Simulation summary

Task: estimate the DFT-PBEsol result for ZrTiAgIn (P4mm, #99) (in the unit cell of ZrTiCuIn).
Answer: mean distance to the closest neighbouring atom 2.808 Å and mean bond length between the Ag site and its 12 nearest neighbours 2.886 Å

Q: What does DFT (r2SCAN) give for WAgPtNi (I-4m2, #119) (in the unit cell of WRhPtNi)?
A: The mean distance to the closest neighbouring atom is 2.682 Å and the mean bond length between the Ag site and its 12 nearest neighbours is 2.686 Å.

Q: What does DFT (r2SCAN) give for B2PBi (R3m, #160) (in the unit cell of B2PSb)?
A: The mean distance to the closest neighbouring atom is 2.010 Å and the mean bond length between the Bi site and its 4 nearest neighbours is 2.237 Å.

Q: What does DFT (r2SCAN) give for ordered Mg0.75Cd0.25O (Pmm2, #25) (in the unit cell of Mg3ZnO4)?
A: The mean distance to the closest neighbouring atom is 1.963 Å and the mean bond length between the Cd site and its 5 nearest neighbours is 2.126 Å.

Task: estimate the DFT (r2SCAN) result for RbLa2TlSe4 (P-6m2, #187) (in the unit cell of RbY2TlSe4).
Answer: mean distance to the closest neighbouring atom 3.043 Å and mean bond length between the La site and its 6 nearest neighbours 2.961 Å

Q: What does DFT (r2SCAN) give for BaAl2Se2Te2 (Cccm) (+2% uniaxial strain along [100], other dimensions held)?
A: The mean distance to the closest neighbouring atom is 2.635 Å, the shortest Ba–neighbor distance in the first coordination shell is 3.544 Å and the maximum first-shell bond length around barium is 3.591 Å.

Task: estimate the DFT-PBEsol result for ScAu5 (F-43m, #216) (in the unit cell of YAu5).
Answer: mean distance to the closest neighbouring atom 2.872 Å and mean bond length between the Sc site and its 16 nearest neighbours 3.222 Å

Task: estimate the DFT (r2SCAN) result for Ba3AsBr3 (Pm-3m, #221) (in the unit cell of Sr3AsBr3).
Answer: mean distance to the closest neighbouring atom 3.127 Å and mean bond length between the Ba site and its 6 nearest neighbours 3.127 Å

Q: What does DFT (r2SCAN) give for alpha-Ta2C (applied [11-20]–[1-100] shear of +3.6%)?
A: The mean distance to the closest neighbouring atom is 2.167 Å, the shortest C–neighbor distance in the first coordination shell is 2.167 Å and the maximum first-shell bond length around carbon is 2.213 Å.

Q: What does DFT (r2SCAN) give for Hf3Nb5Ru4 (I4/mmm, #139) (uniaxial strain ∥ [001]: +2%, transverse dimensions constant)?
A: The mean distance to the closest neighbouring atom is 2.808 Å, the shortest Nb–neighbor distance in the first coordination shell is 2.760 Å and the maximum first-shell bond length around niobium is 3.244 Å.

Q: What does DFT (r2SCAN) give for MgCd3 (Pm-3m) (on the lattice of MgIn3)?
A: The mean distance to the closest neighbouring atom is 3.248 Å and the mean bond length between the Cd site and its 12 nearest neighbours is 3.248 Å.

Task: estimate the DFT (r2SCAN) result for YN (P63/mmc, #194) (applied [1-100]–[11-20] shear of +3%).
Answer: mean distance to the closest neighbouring atom 2.314 Å, shortest N–neighbor distance in the first coordination shell 2.314 Å and maximum first-shell bond length around nitrogen 2.452 Å

Task: estimate the DFT (r2SCAN) result for ordered HgSe0.25Te0.75 (P3m1, #156) (in the unit cell of Hg4STe3).
Answer: mean distance to the closest neighbouring atom 2.758 Å and mean bond length between the Se site and its 4 nearest neighbours 2.709 Å

Task: estimate the DFT-PBEsol result for CsRbLi2Se2 (P4mm, #99) (in the unit cell of CsKLi2Se2).
Answer: mean distance to the closest neighbouring atom 2.906 Å and mean bond length between the Rb site and its 9 nearest neighbours 3.467 Å

Task: estimate the DFT (r2SCAN) result for RbK4AuAs2 (R-3m, #166) (in the unit cell of RbK4AuSb2).
Answer: mean distance to the closest neighbouring atom 3.201 Å and mean radius of the first coordination shell around the arsenic site 2.526 Å

Task: estimate the DFT (r2SCAN) result for Mg2TiAl (P4/mmm, #123) (in the unit cell of Mg2TiSn).
Answer: mean distance to the closest neighbouring atom 2.991 Å and mean bond length between the Al site and its 12 nearest neighbours 3.035 Å

Task: estimate the DFT-PBEsol result for Au2NiGa (P4/mmm, #123) (in the unit cell of Ir2NiGa).
Answer: mean distance to the closest neighbouring atom 2.561 Å and mean bond length between the Au site and its 8 nearest neighbours 2.561 Å

Q: What does hybrid DFT (HSE06) give for RbCuSe (P-6m2, #187) (in the unit cell of KCuSe)?
A: The mean distance to the closest neighbouring atom is 2.757 Å and the mean bond length between the Rb site and its 12 nearest neighbours is 3.436 Å.

Task: estimate the r²SCAN+rVV10 result for hexagonal graphite (C) (uniaxial strain ∥ [1-100]: +2%, transverse dimensions constant).
Answer: mean distance to the closest neighbouring atom 1.426 Å, shortest C–neighbor distance in the first coordination shell 1.426 Å and maximum first-shell bond length around carbon 1.443 Å

Q: What does DFT (r2SCAN) give for Al4NP2As (R3m, #160) (in the unit cell of Ga4NP2As)?
A: The mean distance to the closest neighbouring atom is 2.208 Å and the mean radius of the first coordination shell around the aluminum site is 2.280 Å.

Task: estimate the DFT (r2SCAN) result for SrLaAg2As2 (P-3m1, #164) (in the unit cell of SrLaAg2Sb2).
Answer: mean distance to the closest neighbouring atom 2.971 Å and mean bond length between the As site and its 3 nearest neighbours 2.736 Å

Q: What does DFT-PBEsol give for Sc3CuO6 (P-1, #2) (in the unit cell of Gd3CuO6)?
A: The mean distance to the closest neighbouring atom is 2.003 Å and the mean radius of the first coordination shell around the scandium site is 2.304 Å.

Q: What does DFT-PBEsol give for Ca3Al (P4/mmm, #123) (in the unit cell of Ca3Mg)?
A: The mean distance to the closest neighbouring atom is 3.680 Å and the mean bond length between the Al site and its 12 nearest neighbours is 3.680 Å.

Q: What does DFT (r2SCAN) give for BaCrF6 (R-3m, #166) (+1% (0001) biaxial strain, out-of-plane dimension fixed)?
A: The mean distance to the closest neighbouring atom is 1.952 Å, the shortest Cr–neighbor distance in the first coordination shell is 1.829 Å and the maximum first-shell bond length around chromium is 1.829 Å.

Q: What does DFT (r2SCAN) give for BeCd4Se3Te2 (Imm2, #44) (in the unit cell of BeZn4Se3Te2)?
A: The mean distance to the closest neighbouring atom is 2.456 Å and the mean bond length between the Cd site and its 4 nearest neighbours is 2.552 Å.

Task: estimate the DFT (r2SCAN) result for ScPdAg (Cmcm, #63) (applied [010]–[100] shear of +3%).
Answer: mean distance to the closest neighbouring atom 2.793 Å, shortest Ag–neighbor distance in the first coordination shell 2.795 Å and maximum first-shell bond length around silver 3.502 Å

Q: What does DFT (r2SCAN) give for Sn4SSeTe2 (R3m) (+3.6% biaxial strain in the (11-20) plane) (remark: doubtful: the cells may differ in a second way, such as a distortion that only some of them made, so their differences needn't come from the stated change)?
A: The mean distance to the closest neighbouring atom is 2.904 Å, the shortest Se–neighbor distance in the first coordination shell is 2.862 Å and the maximum first-shell bond length around selenium is 3.479 Å.

Task: estimate the DFT (r2SCAN) result for Pb3Ge2Se2Te3 (R3m, #160) (in the unit cell of Pb3Sn2Se2Te3).
Answer: mean distance to the closest neighbouring atom 2.988 Å and mean bond length between the Ge site and its 6 nearest neighbours 3.087 Å

Task: estimate the DFT (r2SCAN) result for Sr3CaMg2 (P4/mmm) (on the lattice of Ba3CaMg2).
Answer: mean distance to the closest neighbouring atom 3.843 Å and mean radius of the first coordination shell around the strontium site 4.061 Å

Task: estimate the DFT (r2SCAN) result for CaCuF6 (R-3, #148) (+1.6% (0001) biaxial strain, out-of-plane dimension fixed).
Answer: mean distance to the closest neighbouring atom 1.877 Å, shortest Cu–neighbor distance in the first coordination shell 1.819 Å and maximum first-shell bond length around copper 1.819 Å

Q: What does hybrid DFT (HSE06) give for InAl4P3As2 (Imm2, #44) (-3.6% (001) biaxial strain, out-of-plane dimension fixed)?
A: The mean distance to the closest neighbouring atom is 2.344 Å, the shortest Al–neighbor distance in the first coordination shell is 2.308 Å and the maximum first-shell bond length around aluminum is 2.402 Å.

Q: What does DFT (r2SCAN) give for Rb2SICl3Br2 (Fmm2) (on the lattice of Cs2SICl3Br2)?
A: The mean distance to the closest neighbouring atom is 2.742 Å and the mean bond length between the Rb site and its 12 nearest neighbours is 3.810 Å.